Simulation summary

We ran r²SCAN on the C54 TiSi2 (101) twin boundary with Ru substituting for Si (solute loading 1.24 atoms nm⁻², a the shortest axis, c the longest) and found that its closest Ru-Si approach is 2.29 angstrom, its closest Ru-Ti approach is 2.66 angstrom, its Bader charge of the Ru solute is -1.42 e and its additional expansion perpendicular to the boundary plane vs. the clean boundary is 0.03 angstrom.
We ran r²SCAN on an In atom (bonded to 5 O; 3.42 Å from the defect) at an O vacancy holding two H (charge +2; as one H on metal and a hydroxyl; the missing O was bonded to 1 In and 2 Ga; nearest metals Ga at 1.9 Å, In at 2.1 Å, Ga at 2.5 Å, In at 3.1 Å and Ga at 3.5 Å) in non-crystalline In–Ga–Zn oxide with [In]:[Ga]:[Zn] = 2:3:1 (remark: not checked against measurements; a learned potential made the glass; without the cell's charged background, about 0.2 eV higher per unit of positive charge; with the core hole its sign may differ) and found that its initial-state In 1s core-level shift (CLS) from the mean In binding energy in the defect-free film is 0.38 eV and its initial-state chemical shift of the In 1s XPS binding energy from the same atom's defect-free value is 0.20 eV.
We ran HSE on single In adatom on a freestanding 1T-HfSe2 monolayer (remark: a shallow level, mostly set by the cell's size; depends on the cell's size; such values missed their lab check) and found that its (+1/0) level relative to the valence band maximum is 1.12 eV, its (+1/0) level's depth below the conduction band minimum is 0.24 eV and its ε(+1/0) vs. vacuum is -5.02 eV.
When a free-standing (101) slab of nonpolar orthorhombic (Pbcn) ZrO2 with 5 cation layers (indices defined for lattice constants 5.0, 5.6, 5.2 Å, nothing adsorbed) is calculated with r2SCAN+rVV10 (remark: this method missed its lab check; the Pbcn crystal isn't quite a minimum; it may have no barrier to the lower form; only metastable), the percent change in the distance between cation planes 1 and 2 with respect to the bulk (counting from the side with the higher vacuum level) is -13.8 %, the percent change in the distance between cation planes 2 and 3 with respect to the bulk (counting from the side with the higher vacuum level) is 5.4 %, the percent change in the distance between cation planes 3 and 4 with respect to the bulk (counting from the side with the higher vacuum level) is 12.4 % and the percent change in the distance between cation planes 4 and 5 with respect to the bulk (counting from the side with the higher vacuum level) is -29.5 %.
We ran HSE on the vacancy-titanium pair (V_O–Ti_Mg) in B1 MgO (charge -1, spin 3/2, about C4v symmetry, nucleus: Ti with 5 O at 2.23 to 2.36 Å, part of the defect and with the most spin) (remark: transition-metal guests' couplings missed their lab check; much of the isotropic part may be the PAW potential's error; the orbital term is left out, and may be large) and found that its ⁴⁷Ti hyperfine matrix eigenvalue with the smallest absolute value is 17.8 MHz, its ⁴⁷Ti hyperfine matrix eigenvalue with the second-largest absolute value is 17.8 MHz, its principal titanium-47 hyperfine parameter of greatest magnitude is 21.3 MHz and its core correction A_1c to the isotropic ⁴⁷Ti HFCC is 36.8 MHz.
We ran r2SCAN+rVV10 on the band of the bend of CH bonded to two C and Ru (mixed with the C-C stretch of CH bonded to two C and Ru; the 4th highest in wavenumber of 6 such; 2 modes per cell) at the reacting site after the step RuCp2 → Ru(C5H5)* + C5H5* on bare Cu(111) (0.9 nm² cell) (remark: such values missed their lab check in r2SCAN+rVV10; the product may have lower forms) and found that its ν̃_harm of the band's lowest-wavenumber component is 1003 cm^-1 and its maximum harmonic wavenumber among the band's modes is 1007 cm^-1.
We ran HSE06 on r2SCAN geometries on an O atom (bonded to 2 In and 2 Ga; 3.25 Å from the defect) at an O vacancy holding one H (charge -1; as H on metal; the missing O was bonded to 1 In, 1 Ga and 1 Zn; nearest metals In at 1.9 Å, Ga at 2.0 Å, Zn at 2.4 Å, In at 2.5 Å and Ga at 3.0 Å) in non-crystalline In–Ga–Zn oxide with [In]:[Ga]:[Zn] = 3:2:1 (remark: such values missed their lab check; a learned potential made the glass; it may ionize in a larger cell; metals trap two of the electrons, and in HSE06 such forms are almost never as stable as charge +1; includes a lasting rearrangement of the glass; the sign means little, as η is near 1) and found that its NQCC C_Q for ¹⁷O is -2.44 MHz.
When intermetallic RhAl [Pm-3m, cubic] ((110)[001] shear loading, all other σ_ij = 0) is calculated with GGA-PBEsol (remark: past the first instability in r2SCAN), the Cauchy shear stress at 21% shear strain is 16.4 GPa, the Cauchy shear stress at 24.5% shear strain is 17.0 GPa, the Cauchy shear stress at 28% shear strain is 17.1 GPa and the Cauchy shear stress at 31.5% shear strain is 16.7 GPa.
When the gas-phase reaction Co(tmeda)Cl2 + O → Co(CH3N(CH2)CH2CH2N(CH3)CH3)Cl2 + OH (tmeda: tetramethylethylenediamine) is calculated with PBE0-D3(BJ)//ωB97X-D3(BJ) (remark: the same calculation in ωB97M-V missed its lab check on activation energies; spin-contaminated; a far lower saddle may exist), the activation enthalpy at 298 K relative to the separated reactants on the doublet surface is -60.3 kJ mol⁻¹.
We ran rev-vdW-DF2 on the band of the wag of NH2 bonded to two Ru (one mode per cell) at the reacting site before the step NH2* → NH* + H* (earlier: NH2 is adsorbed alone) on adsorbate-free Ru(0001) (supercell cross-section 1.0 nm²) (remark: such values missed their lab check in r2SCAN+rVV10) and found that its harmonic frequency ω is 697 cm^-1.
We ran transition-state theory on r2SCAN+rVV10 on the reaction Si-Si + HCl → Si-Cl + H-Si of one molecule with one Si-Si bond in SiN:H (Si-rich, amorphous, H content 13 at.%, model Si52N56H16) (at one representative 2.28 Å bond, attacked Si coordinated to 2 N and 2 Si, leaving Si coordinated to 2 N and 2 Si at 86°, 102° and 119° to that bond) (remark: not checked against measurements; the glass is a bond-switching model; other bonds change too; the highest of 2 saddles; the attacked bond doesn't fully break; no tunnelling or back reaction) and found that its log10 of the attempt frequency in s⁻¹ at 25 °C, including the zero-point energy factor is 14.0, its decadic logarithm of the rate coefficient in s⁻¹ for a molecule in the site neighbouring the bond at 400 °C is 5.0, its log10 per-bond rate (s⁻¹, equilibrated with 1 bar of gas, 400 °C) is -4.7, its log10 of the attempt frequency in s⁻¹ at 400 °C, including the zero-point energy factor is 13.5, its decadic logarithm of the rate coefficient in s⁻¹ for a molecule in the site neighbouring the bond at 900 °C is 8.4 and its log10 per-bond rate (s⁻¹, equilibrated with 1 bar of gas, 900 °C) is -0.2.
When intermetallic Nb3Al [Pm-3n, cubic] is calculated with r²SCAN, the bulk electronic density of states at E_F is 1.75 states/(eV atom).
When a gold interstitial defect in monoclinic As2Se3 is calculated with r2SCAN+rVV10 with HSE06 band edges (remark: a lower state may be missing), the zero-phonon line energy E_ZPL for capture of a hole by the defect with charge -1 is 1.13 eV, the relaxation energy E_rel (hole capture, initial charge -1) is 0.45 eV, the average vibrational quantum for hole capture by a center of charge -1 is 15 meV, the classical barrier ΔE_b for non-radiative hole capture in the -1 charge state is 0.25 eV and the emission linewidth at 300 K for hole capture by the -1 charge state is 0.37 eV.
We ran r2SCAN-D4/SMD//B3LYP-D4 on the aqueous cleavage of the Si-N bond of SiF3-NHSiH3 (a cluster model of silicon nitride) by HF (2 further explicit waters, etchant at 1 mol/L, associative path) (remark: this method missed its lab check; in ωB97M-V/SMD it lies below a neighboring minimum, so is no barrier from that side) and found that its Gibbs free energy of the second transition state (H transfer) relative to the separated reactants at 25 °C is -4.0 kJ mol⁻¹.
When an O atom (bonded to 1 Ga and 2 Zn; 3.31 Å from the defect) at interstitial H (charge +1; as a hydroxyl; nearest metals Zn at 2.5 Å, Ga at 2.5 Å, Zn at 2.5 Å, Zn at 2.6 Å and Ga at 2.8 Å) in a-GaZnO (Ga:Zn = 1:1) is calculated with LAK on r2SCAN geometries (remark: such values missed their lab check; a learned potential made the glass; includes a lasting rearrangement of the glass), the NQCC C_Q for ¹⁷O is 4.83 MHz.
We ran RPBE//rev-vdW-DF2 on the reaction SiH3CH3* → SiH2CH3* + H* on Si-terminated tetragonal WSi2(112) precovered with 8.0 Cl per nm² (1.24 nm² cell) (remark: the layer has a lower arrangement that the search missed; the surface itself rearranges; counts from the reactant's rearranged layer; the top may be too high, as its layer is in a higher form than the reactant's; may include a further rebuilding of the surface) and found that its transition-state energy referenced to the vapour-phase reactant is 2.80 eV.
We ran RPBE//rev-vdW-DF2 on CN* -> C* + N* on Al-terminated Ni2Al3(10-11) and found that its intrinsic activation energy of the surface step, from the adsorbed reactant is 1.64 eV.
When Si–C scission (cluster: SiF3-CH3, model for: low-k SiCOH, etchant: aq. F⁻) (6 added explicit waters, c(etchant) = 1 mol/L, along the associative path) is calculated with ωB97M-V/SMD//B3LYP-D4 (remark: this method missed its lab check; the vibrations don't confirm a saddle), the E_elec of the Si–O bond-forming transition state TS2 relative to the sum of the isolated reactant energies is -43.2 kJ mol⁻¹.
When an O atom (neighbours Ga at 1.84 Å (which has 4 O), Ga at 1.89 Å (5 O), Ga at 1.97 Å (5 O); H at 2.25 Å; 2.24 Å from the defect) at interstitial H (charge -1; as H on metal; nearest metals Ga at 1.5 Å, Ga at 2.4 Å, Ga at 3.1 Å, Ga at 3.2 Å and Ga at 3.3 Å) in a-Ga2O3 is calculated with LAK ΔSCF on r2SCAN geometries (remark: not checked against measurements; a learned potential made the glass; usually not the lowest form at this charge; without the cell's charged background, about 0.2 eV higher per unit of positive charge), the ΔBE(O 1s) relative to the O mean in the defect-free film is -0.63 eV.
We ran HSE06-D3(BJ)//r2SCAN+rVV10 on the etch step (*N)2SiF2 + Cl(g) → (*N)SiClF2 + *N• (Cl• breaking the Si-N back bond, from the Si side; once the site has reacted with 1 HF) on amorphous Si3N4 with 4.3 F and 4.3 NH per nm² (bonded neighbors of one Si in the initial state: F (1.58 Å), F (1.58 Å), N (1.73 Å), N (1.74 Å), lateral cell area 1.16 nm²) (remark: this method missed its lab check on barriers; a barrierless path may exist; a higher saddle may lie on the way; a lower path may exist; any barrier to the etchant's arrival is left out; its edge-sharing tetrahedra may be unusually reactive; one patch of a glass that a learned potential made; one site of one small amorphous model; semilocal DFT tends to lower or remove radicals' barriers; the product is barely a minimum; the saddle covers only a later part of the step; the saddle covers only part of the step; the surface is metastable, as it has a lower form) and found that its activation barrier in the reverse direction is 0.00 eV.
We ran r²SCAN on an O atom (bonded to 3 Ga; 3.89 Å from the defect) at an O vacancy (charge +2; the missing O was bonded to 3 Ga; nearest metals Ga at 1.9 Å, Ga at 2.2 Å, Ga at 2.8 Å, Ga at 3.0 Å and Ga at 3.3 Å) in amorphous In-Ga oxide (In:Ga = 1:5) (remark: such values missed their lab check; a learned potential made the glass; includes a lasting rearrangement of the glass; the sign means little, as η is near 1) and found that its NQCC C_Q for ¹⁷O is 5.15 MHz and its asymmetry parameter of the nuclear quadrupole interaction is 0.93.
We ran harmonic transition-state theory on rev-vdW-DF2 on Hf(NH)F3* dissociation to HfNF3* + H* on the HfN(100) surface exposing both Hf and N (remark: this method missed its lab check on barriers; the barrier may be too low, as DFT didn't follow the whole path) and found that its log10(k_1/s⁻¹), forward step, T = 200 °C is -1.5, its log10(k_1/s⁻¹), forward step, T = 300 °C is 1.1, its log10(k_1/s⁻¹), forward step, T = 400 °C is 3.0 and its base-10 logarithm of the per-site reverse rate constant in s⁻¹ at 300 °C and unit coverages is 2.5.
When S_Si near the interface of HfO2/SiO2 on Si0.75Ge0.25(001) strained to Si (distance into Si0.75Ge0.25 from interface 1: 2.5 Å (upper (001) face of Si0.75Ge0.25, SiO2 overlayer)) is calculated with TASK (remark: one site in one model; includes a wider rearrangement of the stack; the same calculation in HSE06 missed its lab check), the E_t − E_v (+1/0), Si0.75Ge0.25 is 0.52 eV.
We ran r²SCAN on the Cl-decorated Ge dangling-bond defect (two Ge-Ge back bonds, one Ge-O back bond) close to the Ge(001)-GeO2 interface (located in Ge, interface 1 at a distance of 0.8 Å) (remark: one site in one model; the site was built around H, so may be tight; a lower structure may be missing; not checked against measurements) and found that its E_b(Cl) at constant q = 0 (vs. free Cl atom, E_b > 0 means bound) is 2.84 eV, its binding energy relative to an isolated Cl atom with the Fermi level at the Ge valence band maximum (positive = bound) is 2.84 eV, its Cl binding energy with respect to the isolated atom, Fermi energy at the centre of the Ge band gap (positive if binding is favourable) is 2.75 eV and its binding energy relative to an isolated Cl atom with the Fermi level at the Ge conduction band minimum (positive = bound) is 2.62 eV.
We ran PBEsol on r2SCAN+rVV10 geometries on a polar Pca2_1 HfO2(111) slab between the (0001) faces of two ruthenium electrodes shorted together (6 cation planes thick, hcp Ru strained to fit the film, abrupt single-domain model, polarization counted from cubic fluorite, with 1/2 O removed and 1/2 F added for each outermost cation at its top interface, at the bottom electrode) (remark: the same calculation in r2SCAN+rVV10 missed its lab check; includes any change in the interface's bonding) and found that its change in electron Schottky barrier height on polarization reversal (P away from minus toward the electrode) is -0.25 eV.
We ran r2SCAN on HSE06 geometries on the chlorine-carbon pair (Cl_O–C_O) in alpha-Al2O3 (charge 0, spin 1/2, about C1 symmetry, nucleus: C with 4 Al at 1.90 to 1.97 Å, part of the defect and with the most spin) (remark: in a test radical the isotropic part was over 25% off the all-electron value) and found that its isotropic HFCC for ¹³C is 91.6 MHz and its b(¹³C) (where A∥ = a + 2b) is 66.7 MHz.
We ran r2SCAN with a full core hole on an O atom (neighbours Ga at 1.82 Å (which has 4 O), Zn at 2.04 Å (4 O), In at 2.07 Å (5 O)) in non-crystalline In–Ga–Zn oxide with [In]:[Ga]:[Zn] = 1:3:2 (defect-free quenched configuration #7, spectral broadening 1 eV, measured ZnO peak used as the energy calibration standard) (remark: not checked against measurements; a learned potential made the glass) and found that its peak absorption cross section at the oxygen K edge (1st peak out of 4) is 0.81 Mb, its O K-edge absorption cross section at the 2nd of 4 peaks is 0.82 Mb, its O K-edge XANES peak cross-section (peak 3 of 4) is 0.75 Mb and its maximum cross-section of the 4th of 4 peaks in the O K-edge absorption spectrum is 0.42 Mb.
We ran r2SCAN+rVV10 on the band of the bend of CH bonded to two C and Ru (mixed with the C-C stretch of CH bonded to two C and Ru; the 2nd highest in wavenumber of 4 such; 2 modes per cell) at the reacting site before the step O-H* + O-Ru(C5H5)* → (O)2Ru* + CpH (earlier: RuCp2 binds at O-H and loses Cp as CpH) on amorphous SiO2 with 4.1 OH/nm² (supercell cross-section 1.5 nm²) (remark: not checked against measurements; one small patch, and a learned potential made the glass) and found that its IR intensity per cell from the dynamic dipole normal to the surface is 4.8 km/mol.
When a free-standing (101) film of 5 cation layers cut from tetragonal (P42/nmc) HfO2 (indexed on a 3.6 × 3.6 × 5.2 Å cell, with 2 H2O taken up on each face per 45 Å² cell) is calculated with r2SCAN+rVV10 (remark: not checked against measurements; the bare film is only metastable; it may have no barrier to the lower form; sensitive to the arrangement of H; only metastable), the change in ionization potential relative to the bare film (from the bulk VBM, averaged over both surfaces) is -0.30 eV.
We ran r2SCAN+rVV10//rev-vdW-DF2 on chd adsorbed on Ir(111) precovered with 1.9 (EtCp) per nm² (1.61 nm² cell, chd: 1,3-cyclohexadiene) (remark: the same calculation in rev-vdW-DF2 missed its lab check on clean surfaces) and found that its adsorption energy E_ads (negative = bound) is -2.49 eV.
When I/Si(100), coverage 5.1 I nm⁻², adsorbed on the clean p(2×2) buckled-dimer reconstruction (1.18 nm^2 surface supercell) is calculated with r2SCAN+rVV10, the mean net atomic charge (Bader) of added I with 1 Si neighbours is -0.53 e and the mean I-Si bond length for added I bonded to 1 Si is 2.453 angstrom.
We ran optB86b-vdW on a 6-layer stack of BN in Ab Bc Ca Bc Ca Bc stacking (atomic planes listed from the bottom, A/B/C for anions and a/b/c for cations) (remark: not checked against measurements) and found that its valence band edge E_v relative to the vacuum above the top surface is -5.862 eV and its CB edge position vs. top vacuum level is -1.724 eV.